Calculated properties

PBEsol ΔSCF on r²SCAN+rVV10 geometries gives a surface Zr atom (bonded to 6 O, and to Cl of the adsorbate; 1.3 Å below the adsorbate-free surface's top heavy atom; one of 4 alike) beside the adsorbed product of the step TiCl3* → TiCl2* + Cl* (earlier: TiCl4 dissociates at its bond to Cl) on bare monoclinic ZrO2(-111) (coverage 0.75 per nm²) (remark: its lab check passed, but had no case like this; the product may have lower forms; less sure for a transition metal in a compound) a core-level Zr 3d5/2 binding-energy shift (relative to the substrate's own line) of 0.16 eV.